PBEsol run on GaBr2I [P63/mmc] (remark: doubtful: it relaxed to a cell whose proportions differ from the given one's by over 8%) finished: formation energy = -0.4 eV per atom
MACE-MPA-0 (machine-learned potential) run on Zn2GeSnAs4 [I-42m, tetragonal] finished: formation energy = -0.2 eV per atom